Calculated properties

compound, system, method, remark, work function after adsorption [eV]
bare TiN(100), "intact adsorbed CH3F, coverage 0.86 per nm²", r2SCAN on r2SCAN+rVV10 geometries, -, 2.26
0.25 ML O(hcp)/Ru(0001)-(2×2), "reacted SiH3(NEt2) (split into C4H11NSi (on O and Ru) and 2 × H (on Ru)), at a coverage of 0.99/nm²", r2SCAN on r2SCAN+rVV10 geometries, other products may be lower, 4.31
W(110) (clean surface), "adsorbed product of the step W(CO)5* → W(CO)4* + CO* (earlier: W(CO)6 dissociates at its bond to CO), at a coverage of 0.88/nm²", r2SCAN on r2SCAN+rVV10 geometries, the product may have lower forms, 5.39